We ran PBEsol (partly with r2SCAN force constants) + T-matrix on the point defect Ga_{Si} in β-SiC (charge -1) (remark: not checked against measurements; the defect's scattering is probably a little low; a weak resonance can come from the cell's size) and found that its ν_res for phonon scattering is 5.6 THz.

When the point defect Ni_{i} in cubic diamond (C) (neutral) is calculated with HSE06 (partly with r2SCAN force constants) + T-matrix (remark: not checked against measurements; from a small supercell, whose images affect the defect strongly; rough, as an atom is too loosely held to be harmonic), the ν_res for phonon scattering is 5.2 THz.